First-principles data

Q: What does DFT-PBEsol give for Al1 As1 W1 [No. 107]?
A: The density of states within about 0.2 eV of the Fermi level is 0.153 states/eV per atom and the mean Fermi velocity is 4.217 10⁵ m/s.

Q: What does DFT (r2SCAN) give for CoNiSi2 [Pmc21]?
A: The density of states within about 0.2 eV of the Fermi level is 0.303 states/eV per atom.

Q: What does DFT-PBE give for the (110) L10 TiAl surface (10.0 Å thin film)?
A: The density of states within about 0.2 eV of the Fermi level is 0.915 states/eV per atom.

Task: estimate the DFT-PBEsol result for the (11-20) Al2 Co1 surface [No. 164] (5.5 Å thin film).
Answer: density of states within about 0.2 eV of the Fermi level 0.892 states/eV per atom, spin polarisation near the Fermi level -31.22 % and largest spin moment on one atom 1.087 μB

Q: What does DFT (LDA) give for L11 NiCu [R-3m] (remark: doubtful)?
A: The density of states within about 0.2 eV of the Fermi level is 0.823 states/eV per atom.

Q: What does DFT (LDA) give for the (10-10) C1 O1 Sc2 surface [No. 166] (4.6 Å thin film)?
A: The density of states within about 0.2 eV of the Fermi level is 0.349 states/eV per atom.

Task: estimate the PBE+D4 result for a sheet of Hg2PBr [R3m] (2 layers).
Answer: density of states within about 0.2 eV of the Fermi level 0.113 states/eV per atom

Q: What does rev-vdW-DF2 give for a (110) film of RuIrSi2 (about 15 Å thick)?
A: The density of states within about 0.2 eV of the Fermi level is 0.462 states/eV per atom.

Q: What does DFT-PBE give for the (11-20) Al4 Cu1 Ru1 surface [No. 166] (4.1 Å thin film)?
A: The density of states within about 0.2 eV of the Fermi level is 0.774 states/eV per atom.

Task: estimate the RPBE result for the (001) bcc Fe surface [No. 229] (11.3 Å thin film).
Answer: density of states within about 0.2 eV of the Fermi level 0.954 states/eV per atom, spin polarisation near the Fermi level -20.99 % and largest spin moment on one atom 3.130 μB

Q: What does DFT-PBEsol give for the (100) ordered W0.5Mo0.5Si2 surface [No. 65] (11.2 Å thin film)?
A: The density of states within about 0.2 eV of the Fermi level is 0.400 states/eV per atom.

Q: What does PBE+D4 give for a two-dimensional structure of C1 S1 Si1 Zn1 [No. 160] (5L)?
A: The density of states within about 0.2 eV of the Fermi level is 0.221 states/eV per atom.

Q: What does DFT-PBE give for the (110) cubic TaC surface (9.5 Å thin film)?
A: The density of states within about 0.2 eV of the Fermi level is 0.365 states/eV per atom.

Task: estimate the r2SCAN+D4 result for the (100) Al4 Sr1 surface [No. 139] (11.0 Å thin film).
Answer: density of states within about 0.2 eV of the Fermi level 0.334 states/eV per atom

Q: What does DFT-PBE give for the (11-20) surface of La3ScGe3 [P-6m2] (11.7 Å film)?
A: The density of states within about 0.2 eV of the Fermi level is 0.650 states/eV per atom.

Q: What does DFT-PBE give for La1 Y1 [No. 160]?
A: The density of states within about 0.2 eV of the Fermi level is 1.544 states/eV per atom.

Q: What does DFT-PBEsol give for the (100) surface of PtBi2 [I4/mmm] (5.1 Å film)?
A: The density of states within about 0.2 eV of the Fermi level is 0.538 states/eV per atom.

Q: What does DFT (r2SCAN) give for a two-dimensional structure of Mo1 Re1 Se4 [No. 8] (2L)?
A: The density of states within about 0.2 eV of the Fermi level is 0.409 states/eV per atom.

Q: What does DFT-PBE give for Hf2 N3 Zr2 [No. 160]?
A: The density of states within about 0.2 eV of the Fermi level is 0.645 states/eV per atom.

Q: What does DFT-PBEsol give for the (10-10) N1 Ta1 surface [No. 194] (10.0 Å thin film)?
A: The density of states within about 0.2 eV of the Fermi level is 0.361 states/eV per atom.

Task: estimate the DFT-PBE result for the (10-10) C2 Si1 W1 surface [No. 186] (13.4 Å thin film).
Answer: density of states within about 0.2 eV of the Fermi level 0.437 states/eV per atom

Task: estimate the DFT-PBEsol result for the (110) C1 Hf3 N2 surface [No. 139] (11.4 Å thin film).
Answer: density of states within about 0.2 eV of the Fermi level 0.248 states/eV per atom

Task: estimate the DFT-PBEsol result for the (010) Co2 Cr1 O6 Pd3 surface [No. 12] (12.8 Å thin film).
Answer: density of states within about 0.2 eV of the Fermi level 0.457 states/eV per atom, spin polarisation near the Fermi level 7.05 % and largest spin moment on one atom 2.156 μB

Task: estimate the DFT (r2SCAN) result for Au3 Mg2 [No. 164].
Answer: density of states within about 0.2 eV of the Fermi level 0.322 states/eV per atom